Calculated properties

Task: estimate the OFR2 result for Ti$_6$O (space group C2/m).
Answer: electronic density of states near the Fermi level (within about 0.4 eV) 0.861 states/eV per atom

Task: estimate the r2SCAN result for Ga$_2$BaGe$_2$ (space group P-3m1).
Answer: formation enthalpy -0.40 eV/atom

Q: What does optPBE-vdW give for Pt3AgCu4 (space group Pmm2)?
A: The computed band gap is 0.00 eV.

Q: What does SevenNet-0 (machine-learned potential) give for a (100) slab of Cu$_2$CaO$_3$ (space group Pmmn) (4.1 Å thick)?
A: The surface energy σ is 0.65 J/m^2.

Task: estimate the BEEF-vdW result for the (010) surface of Ru2CuAl3 (space group Cmmm) (6.2 Å film).
Answer: surface energy σ 2.07 J/m^2

Q: What does r²SCAN+rVV10 give for Pt$_{Bi}$ in paraguanajuatite (Bi$_2$Se$_3$) (1 of 14 replaced)?
A: The a is 4.122 Å, the unit-cell parameter c is 29.00 Å, the average bond length at the dopant site (6 nearest neighbors) is 2.592 Å and the per-atom volume change ΔV/V$_0$ is -2.023 %.

Q: What does PET-MAD-S 1.6 (machine-learned potential) give for BaHAt (space group P4/nmm)?
A: The average volume per atom is 31.6 Å3/atom.

Q: What does HSE06 give for a (110) slab of CdKRbO$_2$ (space group I4mm) (11.3 Å thick)?
A: The computed band gap is 3.02 eV.

Q: What does PBEsol give for the (100) surface of CoVS3 (space group P21/m) (5.8 Å film)?
A: The surface energy σ is 0.93 J/m^2.

Q: What does PBEsol+SOC give for Sc substituting for W (site 1 of 3) in W3MoS5Te3 (space group P3m1) (1 in 9) (remark: doubtful)?
A: The net spin magnetization integrated over the cell is 0.035 μ_B and the maximum atom-resolved spin moment is 0.005 μ_B.

Task: estimate the HSE06 result for Sb$_{Si}$ in wurtzite-stannite CdCu$_2$SiS$_4$ (1 of 4 replaced).
Answer: substitution energy E$_{sub}$ 2.89 eV

Q: What does r²SCAN+D3(BJ)-ATM give for ordered Mg$_{0.25}$Cd$_{0.5}$Hg$_{0.25}$Te (space group R3m)?
A: The computed band gap is 0.71 eV.

Task: estimate the r2SCAN result for Pb$_{Cd}$ in SnCdP$_2$ chalcopyrite (1 of 8 replaced).
Answer: substitution energy E$_{sub}$ 1.66 eV

Q: What does LDA give for a (11-20) slab of NiPd$_2$Co$_4$ (space group R3m) (6.4 Å thick)?
A: The magnetization M is 1.20 μB/atom.

Q: What does LDA give for a (0001) thin film of Sn$_3$Ni$_2$ (thickness: approx. 11 Å)?
A: The work function is 4.33 eV.

Task: estimate the HSEsol result for the (010) surface of TiMoAl2 (space group Imm2) (12.6 Å film) (remark: doubtful: it includes the strain energy of another functional's geometry).
Answer: surface energy σ 2.13 J/m^2